DFT results

| Crystal | Space group | Case | Functional | Electron affinity [eV] |
|---|---|---|---|---|
| Rb3CoH6 | Fm-3m | (110) surface, 6.0 Å film | HSE06 | 1.13 |
| InAl2NAs2 | - | (11-20) thin film, ~8 Å thick, indexed on the ordered crystal's axes | LDA | 4.55 |